DFT results

formula  case  functional  remark  result
(001)-oriented anatase TiO₂ after surface hydroxylation (4.7 × 10¹⁴ terminal OH groups/cm²)  surface Ti atom (bonded to 6 O; 1.5 Å below the adsorbate-free surface's top heavy atom) beside intact adsorbed SiCl4, coverage 0.78 × 10¹⁴ cm⁻²  r2SCAN on r2SCAN+rVV10 geometries  the real surface's full reconstruction is left out  ground-state partial charge on Ti from Bader analysis 2.34 e
clean (100)-oriented TiN surface  surface Ti atom (bonded to 5 N and H, and to Si of the adsorbate; 0.1 Å below the adsorbate-free surface's top heavy atom) beside the adsorbed product of the step SiH3(NiPr2) → SiH3* + NiPr2*, coverage 0.86 × 10¹⁴ cm⁻²  r2SCAN on r2SCAN+rVV10 geometries  the product may have lower forms  ground-state partial charge on Ti from Bader analysis 1.83 e; q_Bader(Ti) with the core hole (hole charge included) 1.45 e